1. amorphous InGaZnO4 of low density (5.53 g/cm³), In atom (bonded to 5 O at 2.04 to 2.34 Å), defect-free, quenched sample 2: LAK on r²SCAN geometries (remark: such values missed their lab check, which had only other elements; a learned potential made the glass; the sign means little, as η is near 1) C_Q (e²qQ/h) of ¹¹⁵In -268 MHz
2. amorphous mixed oxide of indium, gallium and zinc in the atomic proportions 3:1:1, In atom (bonded to 6 O; 2.79 Å from the defect) at interstitial H (charge +1; as a hydroxyl; nearest metals In at 2.6 Å, Zn at 2.7 Å, In at 2.7 Å, Ga at 2.7 Å and In at 2.8 Å): LAK on r²SCAN geometries (remark: such values missed their lab check, which had only other elements; a learned potential made the glass) C_Q (e²qQ/h) of ¹¹⁵In -91 MHz
3. amorphous In2O3, In atom (bonded to 4 O; to 5 O without the defect; 2.54 Å from the defect) at an O vacancy (charge +2; the missing O was bonded to 4 In; nearest metals In at 2.2 Å, In at 2.5 Å, In at 2.9 Å, In at 3.0 Å and In at 3.6 Å): LAK on r²SCAN geometries (remark: such values missed their lab check, which had only other elements; a learned potential made the glass) C_Q (e²qQ/h) of ¹¹⁵In 324 MHz
4. amorphous mixed oxide of indium, gallium and zinc in the atomic proportions 4:2:3, In atom (bonded to 6 O; 3.83 Å from the defect) at interstitial H (charge -1; as a hydroxyl; nearest metals Zn at 2.7 Å, Ga at 2.7 Å, Zn at 2.7 Å, In at 2.8 Å and In at 3.0 Å): HSE06 on r²SCAN geometries (remark: such values missed their lab check, which had only other elements; a learned potential made the glass; metals trap two of the electrons, and in HSE06 such forms are almost never as stable as charge +1; includes a lasting rearrangement of the glass) C_Q (e²qQ/h) of ¹¹⁵In 103 MHz
5. amorphous mixed oxide of indium, gallium and zinc in the atomic proportions 3:1:2, In atom (bonded to 5 O; 2.60 Å from the defect) at interstitial H (charge +1; as a hydroxyl; nearest metals Zn at 2.2 Å, Ga at 2.5 Å, In at 2.6 Å, In at 2.9 Å and In at 2.9 Å): r2SCAN meta-GGA (remark: such values missed their lab check, which had only other elements; a learned potential made the glass; the sign means little, as η is near 1) C_Q (e²qQ/h) of ¹¹⁵In -169 MHz, asymmetry parameter η of the electric field gradient tensor 0.99
6. amorphous mixed oxide of indium, gallium and zinc in the atomic proportions 1:2:1, In atom (bonded to 5 O; 3.70 Å from the defect) at an O vacancy holding one H (charge +1; as H on metal; the missing O was bonded to 1 In, 2 Ga and 1 Zn; nearest metals Ga at 1.8 Å, Ga at 2.1 Å, In at 2.2 Å, Zn at 2.4 Å and Zn at 3.6 Å): LAK on r²SCAN geometries (remark: such values missed their lab check, which had only other elements; a learned potential made the glass) C_Q (e²qQ/h) of ¹¹⁵In 238 MHz
7. amorphous In-Ga-Zn oxide (In:Ga:Zn = 10:1:1), In atom (bonded to 5 O at 2.03 to 2.19 Å), defect-free, quenched sample 3: LAK on r²SCAN geometries (remark: such values missed their lab check, which had only other elements; a learned potential made the glass) C_Q (e²qQ/h) of ¹¹⁵In 267 MHz
8. amorphous In-Zn oxide (In:Zn = 1:5), In atom (bonded to 6 O at 2.10 to 2.39 Å), defect-free, quenched sample 2: r2SCAN meta-GGA (remark: such values missed their lab check, which had only other elements; a learned potential made the glass) C_Q (e²qQ/h) of ¹¹⁵In 146 MHz, asymmetry parameter η of the electric field gradient tensor 0.62
9. amorphous In-Ga-Zn oxide (In:Ga:Zn = 2:1:1), In atom (bonded to 5 O; 3.99 Å from the defect) at an O vacancy holding one H (charge -1; as H on metal; the missing O was bonded to 3 In and 1 Zn; nearest metals In at 2.0 Å, In at 2.1 Å, Zn at 2.3 Å, In at 2.5 Å and Zn at 3.3 Å): r2SCAN meta-GGA (remark: such values missed their lab check, which had only other elements; a learned potential made the glass; it may ionize in a larger cell; metals trap two of the electrons, and in HSE06 such forms are almost never as stable as charge +1; includes a lasting rearrangement of the glass) C_Q (e²qQ/h) of ¹¹⁵In 199 MHz, asymmetry parameter η of the electric field gradient tensor 0.66
10. indium gallium oxide (amorphous, 3 In per 1 Ga), In atom (bonded to 5 O at 2.09 to 2.24 Å), quenched, defect-free, sample ID 2: HSE06 on r²SCAN geometries (remark: such values missed their lab check, which had only other elements; a learned potential made the glass) C_Q (e²qQ/h) of ¹¹⁵In 270 MHz